Calculated properties

Calculations on KScC₂O₆ in R-3, No. 148 with HSE06+BSE yield a median of the optical transition energies of 9.208 eV. Calculations on Hf₂SC MAX phase with DFT (r2SCAN) yield a ρ of 11.27 g/cc, an average nearest-neighbor distance ⟨dNN⟩ of 2.377 Å, a unit cell dimension a of 3.372 Å, a c of 12.00 Å and an average of the 3 shortest interatomic distances from the Hf site of 2.284 Å. In the lab, Hf2SC (P63/mmc) shows a = 3.36, c = 11.99 Å (MAX phase).